At the DFT-PBEsol level, In5As4Sb (I-4m2) shows a computed bandgap of 0.00 eV.
At the HISS level, Ga5Al2As4Sb3 (R3m) (-0.5% biaxial strain in the (10-10) plane) shows a computed bandgap of 0.63 eV.
According to DFT (LDA), CsK<sub>2</sub>Ag<sub>2</sub>H<sub>5</sub> (#12) (same cell size and shape as CsK<sub>2</sub>Na<sub>2</sub>H<sub>5</sub>) has a computed bandgap of 0.74 eV.
According to DFT-PBEsol, LuMoO<sub>4</sub>Cl (#2) (-1% equibiaxial strain in (001)) has a computed bandgap of 2.93 eV.